DFT results

| formula | symmetry | functional | result |
|---|---|---|---|
| LaCo2Zn5 | Immm | DFT (r2SCAN) | mean combined spin moment of each Co atom and the polarization it induces 1.22 μB |
| C6H14Cl6N2Pt | R-3m | r2SCAN+rVV10 | energy offset between the first and second valence bands 0.00 eV |
| Hf4VZn3 | P4/mmm | DFT (r2SCAN) | bulk modulus 125 GPa |
| La2Au3Ge | Fmmm | DFT (r2SCAN) | calculated E_gap 0.0 eV |
| Ca4AgCd3 | R-3m | DFT (r2SCAN) | mean Bader charge on calcium atoms 1.32 e; mean Bader charge on silver atoms -1.41 e; mean Bader charge on cadmium atoms -1.29 e |
| cubic perovskite PbVO3 | - | DFT (r2SCAN) | mean combined spin moment of each V atom and the polarization it induces 1 μB |
| KHgInF6 | P-31c | DFT (r2SCAN) | r2SCAN Eg w/o SOC 3.58 eV |
| MgSn2O5 | Cmcm | DFT (r2SCAN) | average electron effective mass 0.30 m_0 |
| MgHf3Co4 | R-3m | DFT (r2SCAN) | unscreened Drude plasma frequency ħω_p 3.92 eV; minimum unscreened plasma energy over polarizations 3.86 eV; lowest-energy plasmon 17.69 eV; solar absorptance of an opaque sample 50 %; luminous transmittance of a 10 nm thick film 24 %; hyperbolic spectral bandwidth Δ(ħω) 0.00 eV |
| Pr3GdAl4O12 | R32 | DFT (r2SCAN) | local magnetic moment on Gd excluding the Pr 4f moments 6.89 μB |
| Fr2NaLaAt6 | Fm-3m | r2SCAN+rVV10 | La 5d orbital occupancy per atom 1.8; barycentre of the filled part of the La 5d band referenced to the valence band edge Ev -2.02 eV; La 4f orbital occupancy per atom 0.2; barycentre of the filled part of the La 4f band referenced to the valence band edge Ev -0.67 eV; At 6p orbital occupancy per atom 5.5; barycentre of the filled part of the At 6p band referenced to the valence band edge Ev -1.15 eV |
| Mg4Au5Ga | P4/mmm | DFT (r2SCAN) | mean imaginary part of the interband dielectric function from 800 to 2500 nm 47 |